Crystal; Space group; Case; Method; Remark; Result
alpha-quartz SiO2; P3221; Al on Si's site next to a vacancy of O, net spin 0 μB at charge +1 and 1 μB at charge 0, in a metastable form at charge +1; HISS; "it has rearranged away from the named sites; one charge is never the lowest (negative U); the carrier changes its orbital on the way; one vibration describes it poorly; such barriers missed their lab check, and real ones can be far lower"; "Marcus barrier height for electron trapping at the defect with charge +1 0.14 eV; classical barrier for hole capture at charge state 0 (configuration-coordinate diagram) 0.26 eV; Marcus barrier for valence-band hole capture by the 0 charge state 0.14 eV"
β-gallium oxide; C2/m; vacancy–H complex (V_Ga–H_i), on Ga bonded to 4 O at 1.84 Å on average, magnetization 1 μB per cell at charge -1 and 0 μB per cell at charge -2, not the lowest-energy form at charge -1; r²SCAN; "from an extrapolated curve; such barriers missed their lab check, and real ones can be far lower"; Marcus barrier height for electron trapping at the defect with charge -1 0.61 eV
wurtzite aluminum nitride; P6_3mc; Ca–vacancy complex (Ca_Al–V_Al), N↑ − N↓ equivalent to 2 μB at q = -2 and 1 μB at q = -3, higher-lying local minimum at q = -2; HSE06; "the pair isn't bound at some charges; the carrier changes its orbital on the way; such barriers missed their lab check, and real ones can be far lower"; "Marcus barrier height for electron trapping at the defect with charge -2 1.80 eV; Marcus barrier for valence-band hole capture by the -3 charge state 1.29 eV"
wurtzite gallium nitride; P6_3mc; interstitial Ta atom (Ta_i), N↑ − N↓ equivalent to 1 μB at q = +4 and 0 μB at q = +3, higher-lying local minimum at q = +4; HSE06; "the same atoms are lower as another defect; an unsure charge correction; such barriers missed their lab check, and real ones can be far lower"; "Marcus barrier height for electron trapping at the defect with charge +4 1.06 eV; classical barrier for hole capture at charge state +3 (configuration-coordinate diagram) 0.00 eV; Marcus barrier for valence-band hole capture by the +3 charge state 0.00 eV"
baddeleyite-type hafnium oxide; -; interstitial Fe atom (Fe_i), N↑ − N↓ equivalent to 3 μB at q = +3 and 4 μB at q = +2; r²SCAN; "the spin is unsure; a lower electronic state was found; such barriers missed their lab check, and real ones can be far lower"; Marcus barrier height for electron trapping at the defect with charge +3 0.75 eV
alpha-alumina; -; As replacing O (As_O), N↑ − N↓ equivalent to 0 μB at q = +3 and 1 μB at q = +2, higher-lying local minimum at q = +2; HISS; "it has rearranged away from the named sites; one charge is never the lowest (negative U); such barriers missed their lab check, and real ones can be far lower"; "Marcus barrier height for electron trapping at the defect with charge +3 0.63 eV; classical barrier for hole capture at charge state +2 (configuration-coordinate diagram) 1.37 eV; Marcus barrier for valence-band hole capture by the +2 charge state 1.24 eV"
diamond cubic silicon; Fd-3m; In–Te complex (In_Si–Te_Si), N↑ − N↓ equivalent to 0 μB at q = +1 and 1 μB at q = 0; HISS; "depends on the cell's size; such barriers missed their lab check, and real ones can be far lower"; Marcus barrier height for electron trapping at the defect with charge +1 0.01 eV